Calculated properties

* one Co atom on free-standing monolayer 1H-WSe2 with a vacancy of one W and three of its Se neighbours (cut from the upper face): r2SCAN+rVV10 (remark: not checked against measurements; assumes that the spin changes freely; leaving the opening costs more) E_a for penetration of the sheet from above, from the landing site 0.20 eV, crossing barrier from the lower face to the upper face, with the landed adatom as initial state 0.10 eV